Simulation summary

Within DFT-r2SCAN, rhombohedral Sc$_2$C$_3$N$_6$ [R32, rhombohedral] is found to have a total (electronic + ionic) dielectric constant of 11.1.

trigonal BiSrRbO$_3$ [P-3m1, trigonal] was studied in DFT-r2SCAN, where its theoretical bandgap equals 3.48 eV.

Within DFT-HSE06, trigonal HgAs$_2$ [P-3m1, trigonal] is found to have a theoretical minimum direct band gap of 1.43 eV.

Within r2SCAN+rVV10, orthorhombic CuAgLi$_2$Te$_4$ [Pnma, orthorhombic] (no spin) is found to have a theoretical density of 5.84 g/cm^3 and an atomisation energy per atom of 2.98 eV/atom.